{"formula": "bilayer with SnS on top of PtS2", "xc": "HSE06 with r²SCAN's spin-orbit shift", "theoretical bandgap of PtS2 [eV]": 2.621, "theoretical bandgap of SnS [eV]": 2.126}